An O atom (bonded to 2 In and 1 Ga at 1.82 to 2.19 Å) in amorphous indium gallium oxide with an atomic In:Ga ratio of 2:1 (no defects, quench #4) was studied in LAK on r²SCAN geometries (remark: such values missed their lab check; a learned potential made the glass), where its nuclear quadrupole coupling constant C_Q of ¹⁷O equals 4.87 MHz.
Within rev-vdW-DF2, Mo(cyclo[CCHCHCHCH]) adsorbed on Mo/Si-terminated tetragonal MoSi2(110) is found to have a Bader charge on the adsorbate (net) of -0.28 e, a ΔΦ upon adsorption (1 adsorbate per 1.25 nm²) of -0.29 eV and a highest unscaled harmonic adsorbate frequency ω_max of 3132 1/cm.
Within TASK, a vacant As site near the interface of Al2O3 with As-terminated In0.5Ga0.5As(001) (distance into In0.5Ga0.5As from interface 1 of 9.7 Å, interface 1 being the upper (001) face of In0.5Ga0.5As with As termination, against Al2O3, neighbours 2 Ga + 2 In) (remark: one site in one model; not converged with the cell's size; the same calculation in HSE06 missed its lab check) is found to have a thermodynamic charge-state transition energy (+1/-1) from the valence band top of In0.5Ga0.5As of 0.63 eV.
Within RPBE on r²SCAN geometries, B interstitial in a-W50Si20N30 (inserted into the largest voids, then relaxed, average over sites) (remark: the same calculation in r2SCAN missed its lab check; a learned potential made the glass; the glass settled further at some sites; some hops end in hardly any well; single hops understate the barrier to diffusion) is found to have a minimum single-hop barrier of 0.93 eV and an insertion energy at the transition state of the easiest hop, with respect to bulk B of 1.10 eV.
Within DFT-r2SCAN, NbSi2 [P6_222] (C40 structure, uniaxial tension along [0001], all other stress components relaxed) (remark: not checked against measurements; approximate; only a few wavevectors were tested) is found to have a Cauchy stress at the first lattice instability (soft-phonon type) of 34.8 GPa and a tensile engineering strain at first instability of 15.1 %.
Within HSE06 on r²SCAN geometries, an O atom (bonded to 2 In and 1 Ga; 3.46 Å from the defect) at interstitial H (charge -1; as a hydroxyl; nearest metals Ga at 2.3 Å, In at 2.3 Å, In at 2.6 Å, In at 2.9 Å and Ga at 2.9 Å) in a-In–Ga–Zn–O with cation ratio In:Ga:Zn = 3:2:1 (remark: such values missed their lab check; a learned potential made the glass; it may ionize in a larger cell; metals trap two of the electrons, and in HSE06 such forms are almost never as stable as charge +1) is found to have a nuclear quadrupole coupling constant C_Q of ¹⁷O of 5.06 MHz.
Within r²SCAN+rVV10, an antipolar o-ZrO2 (211) film (Pbca, freestanding, 5 cation layers thick) (hkl in the 10.1 × 5.3 × 5.1 Å cell setting, 3 HF/91 Å² adsorbed on each face) (remark: the same calculation in HSE06 missed its lab check; sensitive to the arrangement of H; the k-mesh can miss a band edge) is found to have an ionisation potential from the bulk valence band maximum averaged over the two faces of 7.17 eV.
the product complex of the gas-phase protolysis Sc(Me-amd)3 + H2O2 → Sc(Me-amd)2(OOH) + HMe-amd (singlet; HMe-amd: N,N'-dimethylacetamidine, Me-amd: N,N'-dimethylacetamidinate) was studied in r²SCAN-D4//ωB97X-D3(BJ) (remark: not checked against measurements), where its enthalpy relative to the separated reactants at 298 K equals -126.5 kJ/mol.
Within binary-encounter-Bethe (BEB) theory on G0W0 levels//ωB97X-D3(BJ), gaseous NMe3 (name: trimethylamine) (remark: this method missed its lab check) is found to have a peak total electron-impact ionisation cross-section of 11.7 Å².
Within ωB97M(2) with measured sublimation enthalpies, the reaction Ru(EtCp)(dmpd)(g) + 38/3 O3(g) → Ru(s) + 14 CO2(g) + 10 H2O(g) (dmpd: 2,4-dimethylpentadienyl) (remark: the same calculation in ωB97M-V missed its lab check) is found to have a heat of reaction at 298 K (ΔH) of -105.03 eV.
A surface O atom (bonded to Si, and to P of the adsorbate; 0.4 Å below the adsorbate-free surface's top heavy atom) beside the adsorbed product of the step O-H* + P(NMe2)3 → O-P(NMe2)2* + HNMe2 on α-cristobalite SiO2(101) with 4.9 single silanols per nm² (coverage 0.61 per nm²) was studied in PBEsol ΔSCF on r²SCAN+rVV10 geometries (remark: its lab check passed, but had no case like this; the product may have lower forms), where its O 1s binding energy (referenced to the vacuum level of the adsorbate-free surface, calibrated to one measured line) equals 538.03 eV and its O 1s binding energy shift relative to the substrate peak equals 0.09 eV.
Within harmonic transition-state theory on r²SCAN+rVV10//rev-vdW-DF2, the reaction MoO2Cl2* → MoO2Cl* + Cl* on Si-terminated Mo3Si(110) precovered with 7.4 CH3 per nm² (surface cell area 1.35 nm²) (remark: the same calculation in rev-vdW-DF2 missed its lab check on clean surfaces' barriers; the surface itself rearranges; the layer rearranges into a higher form than its reference, and a lower one may exist; the layer has a lower arrangement that the search missed; the saddle has no imaginary mode on a rigid slab; may be too fast, as any rise to the separated fragments isn't counted) is found to have a lg(k_fwd/s⁻¹) at 200 °C of 3.8, a lg(k_fwd/s⁻¹) at 300 °C of 5.4 and a lg(k_fwd/s⁻¹) at 400 °C of 6.5.
Within DFT-HSE06, B on Al's site in Al8SbAs7 [F-43m] (an ordered alloy, on the 16e site with 3 As + 1 Sb neighbours at a mean 2.49 Å) is found to have an only stable charge state of 0.00 e.
The adsorbed product of the step N-H* + TiCl4 → N-TiCl3* + HCl on AlN(10-10) slab with each top Al terminated by a single NH2 and each top N by a single H (surface coverage 1.08 nm⁻²) was studied in r²SCAN on r²SCAN+rVV10 geometries (remark: the product may have lower forms), where its vacuum level (VL) shift due to the adsorbate, referenced to the adsorbate-free surface equals 2.31 eV.
Substitutional beryllium on the gallium site complexed with substitutional zinc on the gallium site in hexagonal GaN (lowest formation energy configuration for each q) was studied in DD-r²SCAN (remark: the pair may not be bound; not checked against measurements), where its ε(1−/2−) − E_v equals 1.35 eV, its pressure dependence of the (-1/-2) level above E_V, d(E_T − E_V)/dP equals -1 meV/GPa and its pressure coefficient of E_C − ε(-1/-2) equals 38 meV/GPa.
An O atom (neighbours Ga at 1.85 Å (which has 4 O), In at 2.16 Å (5 O), In at 2.24 Å (3 O); 3.08 Å from the defect) at an O vacancy (charge 0; the missing O was bonded to 3 In; nearest metals In at 1.6 Å, In at 2.2 Å, In at 2.6 Å, In at 2.8 Å and Ga at 3.0 Å) in amorphous In-Ga oxide (In:Ga = 3:1) was studied in DFT-r2SCAN (remark: such values missed their lab check; a learned potential made the glass), where its nuclear quadrupole coupling constant C_Q of ¹⁷O equals 3.22 MHz and its EFG asymmetry parameter η equals 0.43.
The recoil ejection of AlF from the surface of OH-terminated a-Al2O3, reconstructed, with 5.4 F/nm² substituted for OH (outward-normal kick to the whole AlF group, 2 Al-O and 2 Al-F bonds to the surface, Al 1.39 Å below the highest atom, 1.11 nm² cell, 0 K) was studied in r²SCAN molecular dynamics (remark: not checked against measurements; a weaker kick sends it skimming sideways, and might free it in the end; a learned potential made the glass; the threshold for a recoil of one of its atoms alone could be quite different), where its minimum recoil energy for the Al to leave as AlF3 equals 11.8 eV.
Within DFT-r2SCAN, O interstitial (O_i) near the interface, o-HfO2(100) on a-SiO2 (0.1 Å into the orthorhombic HfO2 from interface 1, bonded to 1 Hf + 1 O at charge +1, bonded to 1 Hf + 1 Si at charge -2, Fermi level at the VBM of orthorhombic HfO2, against O2 molecules) (remark: one site in one model; not checked against measurements) is found to have a defect formation energy E_f for q = +1 of -0.13 eV, a defect formation energy E_f for q = 0 of 0.87 eV, a defect formation energy E_f for q = -1 of 2.59 eV and a defect formation energy E_f for q = -2 of 3.40 eV.
Within ωB97M-V/C-PCM//B3LYP-D4, the aqueous cleavage of the W-O bond of WO2(OH)-OWO2OH (a cluster model of WO3) by HF (4 further explicit waters, etchant at 1 mol/L, a path on which the metal first binds the new group) (remark: this method missed its lab check; the change with temperature is unreliable; the metal has fewer neighbors than in many solids, so may react far more easily than its film; the metal may hold too few waters; ωB97M-V's barriers on metals are below measured ones; forms with a further bridge, which can be much lower, were left out) is found to have a log₁₀(k_TST/s⁻¹) per bond (80 °C, [etchant] = 1 M) of 4.3.
the gas-phase protolysis Si(CH3)3(N(CH3)2) + CH3C(O)OH → Si(CH3)2(N(CH3)2)(OC(CH3)(O)) + CH4 was studied in transition-state theory with Eckart tunneling on PW6B95-D3(BJ)//ωB97X-D3(BJ) (remark: the same calculation in ωB97M-V missed its lab check on rates), where its base-10 logarithm of the limiting high-pressure rate constant k_∞ in cm³ molecule⁻¹ s⁻¹ at 100 °C equals -36.9, its base-10 logarithm of the limiting high-pressure rate constant k_∞ in cm³ molecule⁻¹ s⁻¹ at 200 °C equals -32.6, its base-10 logarithm of the limiting high-pressure rate constant k_∞ in cm³ molecule⁻¹ s⁻¹ at 300 °C equals -29.7 and its base-10 logarithm of the limiting high-pressure rate constant k_∞ in cm³ molecule⁻¹ s⁻¹ at 400 °C equals -27.7.
Within transition-state theory on r²SCAN+rVV10, the etch step Br2(g) → Br (on a further H) + Br (on the site's own Ge and its neighbour Ge), with the surface's Ge-Ge (the named bond) and Ge-Ge and Ge-H parted, which frees HBr (the first reaction of Br2 near the Ge-Ge back bond of (*Ge)(*GeH)GeBr2; once the site has reacted with 1 HBr) on Ge(110) with one H bonded to every outermost Ge atom (1.36 nm² surface cell) (remark: this method missed its lab check on barriers; a lower path may exist; another bond may react more easily) is found to have a log10(rate/s⁻¹) per free site, from the gas at 1 Torr and 25 °C of 2.3, a log10(rate/s⁻¹) per free site, from the gas at 1 Torr and 250 °C of 2.3, a log10(rate/s⁻¹) per free site, from the gas at 1 Torr and 600 °C of 2.4, a base-10 logarithm of the forward rate constant in s⁻¹ at 25 °C, with the adsorbed state as the initial state of 5.1, a base-10 logarithm of the forward rate constant in s⁻¹ at 250 °C, with the adsorbed state as the initial state of 8.3 and a base-10 logarithm of the forward rate constant in s⁻¹ at 600 °C, with the adsorbed state as the initial state of 10.0.
A Ga atom (with a share of the trapped electrons; neighbours O at 1.90, 1.96 and 1.97 Å; nearest metal Ga at 2.73 Å; 1.25 Å from the defect) at an O vacancy (charge 0; the missing O was bonded to 4 Ga; nearest metals Ga at 1.2 Å, Ga at 1.7 Å, Ga at 2.2 Å, Ga at 2.5 Å and Ga at 3.5 Å) in Ga2O3 in the amorphous state was studied in DFT-r2SCAN (remark: not checked against measurements; a learned potential made the glass; with the core hole its sign may differ), where its initial-state Ga 1s core-level binding energy shift relative to the Ga average in the defect-free film equals 0.00 eV and its Ga 1s binding energy shift in the initial-state approximation, relative to the same atom without the defect equals -0.04 eV.
Substitutional mercury on the titanium site in rutile (TiO2) (charge -1, spin 1/2, about Ci symmetry, nucleus: Hg with 6 O at 2.11 to 2.31 Å, part of the defect and with the most spin) was studied in PBEsol on HSE06 geometries (remark: this charge is never the stable one), where its Voronoi spin population of the atom equals 0.216 electrons.
[Cd(C3H3O4)(H2O)5]⁺(aq) (octahedral, singlet, ligand bound by 1 carboxyl O, protonated at carboxyl O; ligand, in any protonation state: malonate) was studied in B3LYP-D4/C-PCM with 12 explicit outer waters, where its ⟨r(Cd–O_carboxyl)⟩ equals 2.316 angstrom, its mean Cd–O(water) bond distance equals 2.351 angstrom, its no. of H-bonds donated to outer H₂O equals 9 and its number of H-bonds accepted from outer-shell waters equals 6.
COOH on the (111) surface of rhodium precovered with 9.9 fluorine atoms per nm² (surface cell area 1.01 nm²) was studied in RPBE//rev-vdW-DF2 (remark: the same calculation in rev-vdW-DF2 missed its lab check on clean surfaces), where its energy of formation from H2O(g), CH4(g) and H2(g) equals 2.27 eV and its change in adsorption energy relative to the clean surface (positive = weaker binding) equals 0.27 eV.
Substitutional zinc on the magnesium site in B1 MgO (spin magnetic moments of 1 and 0 μB in charge states +1 and 0, respectively) was studied in DD-r²SCAN (remark: the carrier changes its orbital on the way; such barriers missed their lab check, and real ones can be far lower), where its Marcus activation energy for hole capture by the defect in charge state 0 equals 0.01 eV.
Substitutional cobalt on the lanthanum site in A-type La2O3 (charge -2, spin 1, about C1 symmetry, nucleus: La with 7 O at 2.36 to 2.80 Å, 4.02 Å from the atom with the most spin, mean of 2 alike) was studied in DFT-HSE06 (remark: hardly checked against measurements for such a metal; the isotropic part lacks core polarization), where its A_iso(¹³⁹La) equals 3.39 MHz and its lanthanum-139 axial hyperfine parameter b (with A∥ = a + 2b) equals 0.42 MHz.
TaAl3 [I4/mmm] (D022 structure, uniaxial tension along [001] at a constant hydrostatic tension of 2 GPa, all other stress components relaxed, stress and strain measured from the hydrostatic state) was studied in DFT-r2SCAN (remark: past the first instability in r2SCAN), where its transverse strain along [100] at 15% tensile strain equals -1.2 %, its transverse strain along [100] at 17.5% tensile strain equals -1.3 %, its transverse strain along [100] at 20% tensile strain equals -1.5 %, its transverse strain along [100] at 22.5% tensile strain equals -1.6 %, its transverse strain along [100] at 25% tensile strain equals -1.6 % and its transverse strain along [100] at 27.5% tensile strain equals -1.7 %.
Cd impurity in Nb4N3 [I4/mmm] (rich limits from the elemental reference phases or the onset of spontaneous vacancy formation, neglecting secondary compound phases) was studied in optB86b-vdW on r²SCAN geometries (remark: not checked against measurements), where its activation energy for interstitial diffusion at equilibrium under Nb-rich conditions, referenced to the most stable site equals 6.50 eV and its activation energy for interstitial diffusion at equilibrium under N-rich conditions, referenced to the most stable site equals 8.51 eV.
the oxidative addition RuCl2(CO)2(g) + N2H4(g) → Ru(NH2)2Cl2(CO)2(g) was studied in ωB97X-D3(BJ), where its q_Hirshfeld(Ru) in the first reactant equals 0.47 e, its reacting N–N bond distance in reactant 2 equals 1.42 angstrom, its Mayer bond order of the reactive nitrogen–nitrogen bond in reactant 2 equals 1.08 and its Hirshfeld partial charge on N at the reaction site of the second reactant equals -0.23 e.
Within DFT-r2SCAN, an isolated [100] nanowire with a diameter of 0.79 nm, made of RhSi [Pnma] (periodic Rh10Si10 cell of 20 atoms, competing spin-polarized solution, site moments reaching 0.13 μ_B and adding up to 0.24 μ_B per cell) (remark: partly reconstructed from the ideal cut) is found to have an energy above the non-magnetic state per 20-atom cell of 0.004 eV.
Within rev-vdW-DF2//r²SCAN+rVV10, the reaction Si3H8(g) → Si2H5* + SiH3* (dissociative adsorption) at two neighbouring top atoms (bare Si and bare Si) on otherwise H-passivated Si(111) surface (1.15 nm² surface cell) (remark: r2SCAN+rVV10 missed its lab check on barriers; a lower path may exist) is found to have an activation energy from the adsorbed state of 0.59 eV, a transition-state energy relative to the separated reactants of -0.06 eV, a backward reaction barrier of 2.82 eV and an energetic span of the reaction path (largest rise from any state to a later one) of 0.59 eV.